With DD-RSH-CAM, we obtain for Cs4F3H (Pm-3m) a calculated width of the largest electronic gap close to EF of 5.896 eV and a calculated HOMO-LUMO energy gap ΔEHL of 5.896 eV.